Calculated properties

Calculations on the band of the antisymmetric Mo-Cl stretch of Cl bonded to Mo (the lower in wavenumber of 2 such; one mode per cell) at the reacting site after the step O-MoCl4* + SiH4 → O-MoHCl3* + SiH3Cl (earlier: MoCl5 binds at O-H and loses Cl as HCl) on Q³ α-cristobalite SiO2(101) surface (4.9 SiOH nm⁻²) (1.6 nm² per periodic cell) with rev-vdW-DF2 (remark: not checked against measurements; the product may have lower forms; less sure, as it couples to atoms that were held) yield a surface-normal component of the infrared intensity per cell of 0.0 km/mol.